Formula  Symmetry  Case  Functional  Remark  Result
Cu3Sn  Pmmn  cleavage on the (001) plane, D0a structure, axes b < c < a, cut between atomic planes 1.51 Å apart, with Sn outermost on both sides  RPBE on rescaled r2SCAN geometries  not checked against measurements  ideal work of separation to form two surfaces relaxed with (1×1) periodicity 1.175 J m-2; unrelaxed cleavage energy (total for both faces) 1.245 J m-2; σ_max of the rigid traction–separation curve (estimated at the r²SCAN peak position) 9.33 GPa
amorphous In-Zn oxide (In:Zn = 5:1)  -  O atom (neighbours Zn at 1.86 Å (which has 3 O), In at 2.07 Å (5 O), In at 2.13 Å (5 O); 2.74 Å from the defect) at interstitial H (charge 0; as H on metal; nearest metals Zn at 1.8 Å, In at 2.2 Å, In at 2.8 Å, In at 3.0 Å and Zn at 3.1 Å)  HSE06 on r2SCAN geometries  a learned potential made the glass; the structure isn't a minimum in HSE06; this form is never the stable one in HSE06  s-orbital spin population in the atom's PAW sphere 0.001 electrons; p-electron spin moment of the atom within its PAW sphere 0.042 electrons
a-GaZnO (Ga:Zn = 5:1)  -  O atom (neighbours Ga at 1.87 Å (which has 5 O), Zn at 1.93 Å (4 O), Zn at 2.10 Å (4 O); 2.51 Å from the defect) at an O vacancy holding two H (charge +1; as two H on metals; the missing O was bonded to 2 Ga and 1 Zn; nearest metals Ga at 1.8 Å, Ga at 2.2 Å, Zn at 2.3 Å, Ga at 2.9 Å and Ga at 3.2 Å)  r²SCAN  a learned potential made the glass; the structure isn't a minimum in HSE06; this form is never the stable one in HSE06  ¹⁷O isotropic hyperfine coupling constant -13.9 MHz; smallest-magnitude principal value of the ¹⁷O hyperfine tensor -1.9 MHz; ¹⁷O HFC tensor principal value of intermediate magnitude -2.1 MHz; largest-magnitude principal component of the oxygen-17 hyperfine interaction -37.7 MHz
otherwise H-covered Si(001)-2×1, with its top layer of Ge  -  reaction B(C2H5)2* → BH(C2H5)* + C2H4(g) (β-hydride elimination; the group's β H atom goes to the B atom that bore the alkyl) at the two atoms of one dimer (Ge-B(C2H5)2 and Ge-H), computational cell spanning 2.36 nm^2  r2SCAN+rVV10  -  reaction-induced change in the cell's outward surface dipole, with any gaseous byproduct removed, relative to the surface before the step -0.11 e Å
ZrO₂(-111) (monoclinic, hydroxylated, bridging OH at 4.5 nm⁻²)  -  C atom (bonded to 3 H and Si; one of 3 alike) of intact adsorbed SiMe3(OEt), coverage = 0.75/nm2  r2SCAN ΔSCF on r2SCAN+rVV10 geometries  not checked against measurements; a bond of the surface opens  core-level C 1s binding-energy shift (relative to C bonded to 3 H and Si in gaseous SiMe3(OEt)) -0.23 eV; initial-state part of the C 1s shift (relative to C bonded to 3 H and Si in gaseous SiMe3(OEt)) 0.91 eV; final-state (screening) part of the C 1s shift (relative to C bonded to 3 H and Si in gaseous SiMe3(OEt)) -1.14 eV
the gas-phase oxidative addition Rh(EtCp) + H2S → RhH(EtCp)(SH)  -  -  ωB97X-D3(BJ)  -  Hirshfeld charge at the Rh center of the product 0.25 e
non-crystalline In–Ga–Zn oxide with [In]:[Ga]:[Zn] = 3:2:1  -  Ga atom (bonded to 3 O and 1 H; to 4 O without the defect; 1.68 Å from the defect) at an O vacancy holding one H (charge -1; as H on metal; the missing O was bonded to 2 In and 2 Ga; nearest metals Ga at 1.7 Å, Ga at 1.9 Å, In at 2.9 Å, In at 3.4 Å and In at 3.4 Å)  HSE06 on r2SCAN geometries  such values missed their lab check; a learned potential made the glass; it may ionize in a larger cell; metals trap two of the electrons, and in HSE06 such forms are almost never as stable as charge +1; includes a lasting rearrangement of the glass  C_Q (e²qQ/h) of ⁷¹Ga -24.6 MHz
the gas-phase ligand exchange SiH2F2 + BH3 → SiH3F + BH2F  -  -  r2SCAN-D4//ωB97X-D3(BJ)  not checked against measurements  298 K activation enthalpy for the singlet channel measured from the separated-reactant asymptote 34.6 kJ mol⁻¹